unpassivated silicon (100) in the p(2×2) tilted-dimer structure, surface Si atom (bonded to 3 Si, and to N of the adsorbate; 0.3 Å below the adsorbate-free surface's top heavy atom; one of 2 alike) beside reacted N2H4 (split into 2 × NH2 (on Si)), at a coverage of 0.85/nm² / r2SCAN+rVV10 (remark: other products may be lower) / shortest Si–Si bond length 2.36 angstrom / maximum bond distance r_max(Si–Si) 2.41 angstrom / length of the Si-N bond to the adsorbed species 1.73 angstrom